DFT results

When MoW4Ta5 (P4/mmm, No. 123) (-3% strain applied along the [110] axis) is calculated with optB88-vdW, the density of states within about 0.2 eV of the Fermi level is 0.641 states/eV per atom.